DFT results

rev-vdW-DF2 predicts that WMoO6 [Amm2, orthorhombic] has a longest W bond length in the first coordination shell of 1.946 Å.